DFT results

[HSEsol] TlBaAsO4 in Pnma: calculated smallest valence-to-conduction band separation at the same k-point = 5.04 eV, calculated SOC-corrected band gap = 4.61 eV, mass density = 6.75 g cm⁻³, E_hull (compound itself excluded from the hull) = 13 meV/atom